First-principles data

At the DFT-HSE06 level, Cu on Zn's site next to S on O's site in wurtzite ZnO (space group P63mc) (charge +1, spin 1, about Cs symmetry, nucleus: Zn with 4 O at 1.94 to 2.03 Å, 3.03 Å from the atom with the most spin) (remark: the isotropic part lacks core polarization) shows an isotropic ⁶⁷Zn hyperfine coupling a of -3.45 MHz and an axial ⁶⁷Zn hyperfine coupling b (A∥ = a + 2b) of 0.42 MHz.